compound, symmetry, case, observed, method, remark, result
TiMo₃Te₈, Pmm2, "Bi(Te) (site 3 of 4), site fraction 1/16", -, MVS, -, density of states within about 0.4 eV of the Fermi level 0.361 states/eV per atom
ZrMo₂B₄, Immm, -, -, r²SCAN, -, volume 10.3 Å³/atom
LaAg₂Al₂, P4/nmm, "v(Ag)⁰ (5-fold site), periodic cell with 40 atoms", -, r2SCAN-L, -, density of states within about 0.4 eV of the Fermi level 0.590 states/eV per atom
Mg2Sc2Co, I4/mmm, "(110) surface, 8.8 Å film", -, r²SCAN, -, mean distance to the nearest neighbour 2.792 Å; distance between the film's outermost nuclei 6.845 Å; shortest distance between two atoms 2.523 Å
TiS₃, P2₁/m, "Bi(Ti), site fraction 1/8", -, GGA-PBEsol, doubtful, net spin moment of the cell 0.330 μB; largest spin moment on one atom 0.022 μB
SrMgNiGa, R3m, "(11-20) surface, 4.2 Å film", -, r²SCAN, doubtful, density of states within about 0.2 eV of the Fermi level 0.835 states/eV per atom
Ir₄InSe₈, F-43m, -, -, GGA-PBEsol, -, density of states within about 0.4 eV of the Fermi level 0.503 states/eV per atom; shear modulus (Hill average) 19.73 GPa; Young's modulus (Hill average) 53.98 GPa; elastic constant C11 86.10 GPa; elastic constant C12 59.46 GPa; elastic constant C44 25.66 GPa
LaPt₄Pd, P-6m2, "Li(Pd), site fraction 1/6", -, SG4, -, density of states within about 0.4 eV of the Fermi level 0.663 states/eV per atom
(110)-oriented Fe₂Pd₃Au surface, P4/mmm, 5.8 Å thick film, -, r²SCAN, -, work function 4.80 eV
YNbAsO, P4/nmm, -, -, SevenNet-0 (machine-learned potential), without LO-TO splitting, top optical phonon 416 cm-1
KNa₂PO₃S, Cm, "Cl(S), site fraction 1/4", -, GGA-PBEsol, -, substitution energy 0.82 eV
TiSTe, R-3m, -, -, PBEsol+DMFT, -, largest lasting moment of a d shell in the paramagnet 0.097 μB; largest instantaneous moment of a d shell 1.508 μB; mass enhancement of the quasiparticles 1.151
(010)-oriented HfNb₂Sn surface, P2₁/m, 3.6 Å thick film, -, r²SCAN, -, surface energy 2.00 J/m2
La5Pb3Se, P63/mcm, "neutral Xe interstitial, 36-atom cell, from the pure elements", -, MACE-MPA-0 (machine-learned potential), -, defect formation energy 2.28 eV
AuCuGa₂O₄, P-6m2, "Ni(Cu), site fraction 1/4", -, HSE12s, -, calculated widest gap near the Fermi level 1.652 eV; calculated gap between filled and empty levels 1.652 eV; net spin moment of the cell 1 μB; largest spin moment on one atom 0.849 μB
GeC2Sn3Si2, P1, -, -, PBEsol+D3(BJ), doubtful: it includes the strain energy of another functional's geometry, energy of mixing from Ge3Sn3Si2 and C3Sn3Si2 in the Cm structure 16.17 meV/atom
TaW₂B₄, Immm, -, -, HSE06, -, calculated band gap 0.00 eV
(101)-oriented Sc₃CoCu₂ surface, P4/mmm, 9.0 Å thick film, -, GGA-PBEsol, -, surface energy 1.76 J/m2
TiCoAl, I4mm, "v(Al)⁰, periodic cell with 27 atoms", -, r²SCAN, -, density of states within about 0.4 eV of the Fermi level 0.878 states/eV per atom
GaBPSb, Cm, "Si(P) (next to 1 B), site fraction 1/6", -, MACE-MPA-0 (machine-learned potential), -, substitution energy 1.00 eV
GeTe2, C2/c, "(001) surface, 14.4 Å film", -, HSE12s, -, calculated smallest direct gap 1.149 eV
zircon-type ZrSiO₄, -, -, "bulk modulus 227.9 GPa (zircon, single crystal, 298 K, adiabatic, nonmetamict)", MACE-MPA-0+D3(BJ) (machine-learned potential), -, bulk modulus 209 GPa
Po₃Bi₂, R-3m, "two-dimensional crystal, number of layers: 3", -, HSE06+D3(BJ), -, electron affinity 4.59 eV
Ga₅NAs₄, Imm2, -, -, PET-OMAD-S (machine-learned potential), -, shear modulus (Hill average) 42.91 GPa; Young's modulus (Hill average) 108.1 GPa; Poisson's ratio (Hill average) 0.259; Vickers hardness (empirical estimate) 6.480 GPa; longitudinal speed of sound in a polycrystal 4.894 km/s; transverse speed of sound in a polycrystal 2.789 km/s